Simulation summary

Q: What does PET-MAD-S 1.6 (machine-learned potential) give for ordered ScBiTe0.25Se0.75 (I4mm, tetragonal) (remark: doubtful: the cell and its end members may not have kept one structure)?
A: The mixing energy relative to ScBiTe and ScBiSe in the P4/nmm structure is 11.76 meV/atom.